Calculated properties

1. amorphous multicomponent oxide with In, Ga and Zn cations in a mole ratio of 10:1:1, O atom (bonded to 3 In; 3.09 Å from the defect) at an O vacancy holding one H (charge -1; as H on metal; the missing O was bonded to 3 In and 1 Zn; nearest metals In at 2.1 Å, In at 2.1 Å, Zn at 2.2 Å, In at 2.6 Å and Zn at 3.7 Å): LAK on r²SCAN geometries (remark: such values missed their lab check; a learned potential made the glass; it may ionize in a larger cell; metals trap two of the electrons, and in HSE06 such forms are almost never as stable as charge +1) ¹⁷O quadrupole coupling C_Q (eQV_zz/h) 2.72 MHz
2. hydroxylated (1̄11) face of monoclinic-phase HfO₂ with singly coordinated OH at 2.3 nm⁻² and bridging OH at 2.3 nm⁻², band of the O-H stretch of hydrogen-bonded OH bonded to two Hf (the lower in wavenumber of 2 such; one mode per cell) at the reacting site after the step O-H* + SiCl4 → O-SiCl3* + HCl, 1.3 nm² cell: r²SCAN+rVV10 (remark: such values missed their lab check in r2SCAN+rVV10; the product may have lower forms) band position (harmonic approximation) 3240 cm^-1, harmonic frequency of the deuterated isotopologue (D replacing H) 2362 cm^-1
3. hydroxylated monoclinic ZrO2(-111), with 4.5 bridging OH per nm², surface O atom (bonded to H and Zr, and to Si of the adsorbate; 0.4 Å above the adsorbate-free surface's top heavy atom) beside intact adsorbed SiF4, coverage 0.75 per nm²: r²SCAN+rVV10 (remark: a bond of the surface opens) bond distance R(O–H) 0.96 angstrom, bond distance R(O–Zr) 2.16 angstrom, surface–adsorbate O–Si bond length 1.80 angstrom
4. hydroxylated hexagonal La₂O₃(0001) with a surface OH concentration of 10.0 × 10¹⁴ cm⁻², reaction O-AlCl2* + H2O → O-AlCl(OH)* + HCl (co-reactant's ligand exchange; following O-H* + AlCl3 → O-AlCl2* + HCl; the grafted Al is bonded to one O and one OH of the surface), 1.20 nm² cell: HSE06-D3(BJ)//r²SCAN+rVV10 (remark: not checked against measurements; other bonds change too) energy of reaction between isolated reactants and isolated products 0.53 eV, reaction energy to the adsorbed product state, referenced to the separated reactants, before desorption 0.23 eV, energy of desorption of the gaseous product 0.30 eV